DFT results

orthorhombic Hf1 V1 W1 (Imma)
functional: DFT-PBE
formation enthalpy: -0.11 eV atom⁻¹